Computed values

HSE06 gives S substituting for O (next to 4 La) in La2Mo2O7 [I41/amd] (1 in 28) (remark: doubtful: the cells may differ in a second way, such as a distortion that only some of them made, so their differences needn't come from the stated change) a N(E) within ~0.4 eV of EF of 0.125 states/eV per atom and a highest spin magnetic moment among all atomic sites of 1.398 μB.

r2SCAN gives a Pb_Sn center in trigonal Pt4SnSe10 [P-3m1] (1 in 4) (remark: doubtful: the average over energy may be far from the value at the Fermi level itself, and can even change the other way) a N(E) within ~0.4 eV of EF of 0.143 states/eV per atom.

OFR2 gives an Al_Ge center in monoclinic PtCaGe [P21/c] (25% Al) a N(E) within ~0.4 eV of EF of 0.325 states/eV per atom.

HISS gives Br substituting for Te (4-fold site) in ZrTiTe3 [P-1] (1 in 18) a N(E) within ~0.4 eV of EF of 0.370 states/eV per atom.

r²SCAN+rVV10+SOC gives tetragonal Al2Co4NbTi [P-4m2] a N(E) within ~0.4 eV of EF of 0.768 states/eV per atom.

HSE06 predicts that a Ga_Al center (site 3 of 3) in monoclinic Al5InSc6 [C2/m] (1 in 10) has a N(E) within ~0.4 eV of EF of 0.362 states/eV per atom.

SOGGA predicts that a neutral Vac_Se center (next to 6 In) in triclinic Ga2In5Te5Se2 [P1] (42-atom cell) has a N(E) within ~0.4 eV of EF of 0.379 states/eV per atom.

PBEsol gives tetragonal Fe3WSi2 [P4/mmm] a N(E) within ~0.4 eV of EF of 0.618 states/eV per atom.

HSE06 predicts that an In_Mg center in tetragonal Ga2Mg [I4/mmm] (1 in 9) has a N(E) within ~0.4 eV of EF of 0.357 states/eV per atom.

HSE06 predicts that a N_O center in trigonal BiPtBaO6 [P312] (1 in 18) (remark: doubtful: the cells may differ in a second way, such as a distortion that only some of them made, so their differences needn't come from the stated change) has a N(E) within ~0.4 eV of EF of 0.295 states/eV per atom.

WC gives a Pt_Si center in tetragonal ditantalum silicide [I4/mcm] (1 in 8) a N(E) within ~0.4 eV of EF of 0.597 states/eV per atom.

r2SCAN gives cubic SrSiS3 [Pm-3m] a N(E) within ~0.4 eV of EF of 0.373 states/eV per atom, a polycrystalline shear modulus in the Voigt-Reuss-Hill approximation of 43.47 GPa, a Hill Young's modulus EH of 109.3 GPa, a C11 of 123.9 GPa, a C12 of 50.76 GPa and a C44 of 48.80 GPa.

r²SCAN+SOC predicts that monoclinic Sc8As4S3 [C2/m] has a N(E) within ~0.4 eV of EF of 0.409 states/eV per atom.

r2SCAN predicts that tetragonal Al2Cu4TiSc [I41/amd] has a N(E) within ~0.4 eV of EF of 0.296 states/eV per atom.

OFR2 predicts that hexagonal V5P3 [P63/mcm] has a N(E) within ~0.4 eV of EF of 0.865 states/eV per atom.

BLYP gives tetragonal SnGa4Zn3Ca2 [P-4m2] a N(E) within ~0.4 eV of EF of 0.265 states/eV per atom.